Simulation summary

* Hf2CS MAX phase: phonons alone in r²SCAN, at 300 K mean free path of electrons at 300 K in r2SCAN 22.0 nm
* KNb(BO3)2 (R-3): r²SCAN+rVV10 density 3.40 g/cm³, energy above competing phases 31 meV/atom, cohesive energy 6.45 eV/atom
* LiPbCl3 (R3c, No. 161): r²SCAN+rVV10 (remark: without LO-TO splitting) highest zone-center phonon frequency 289 cm⁻¹
* ScNbB3 (Cmcm, No. 63): phonons alone in r²SCAN, at 300 K mean free path of electrons at 300 K in r2SCAN 10.7 nm
* Tl4HSCl3 (R3m, No. 160): r2SCAN electronic permittivity by r2SCAN 5.36
* CsKSc2O4 (Pm, No. 6): r2SCAN net magnetic moment 0.00 μB per atom
* NaLa3I4 (P-3m1): PBEsol volume 31.3 Å³ per atom
* BaRh3Be2 (P6/mmm): PBE formation energy -0.36 eV per atom